Calculated properties

trigonal BaSb<sub>2</sub>O<sub>6</sub> (space group P-31m) | a calculation of effective masses (r2SCAN on HSE06's structure, without spin-orbit coupling) | magnitude of the exchange splitting of the valence band edge 0.00 eV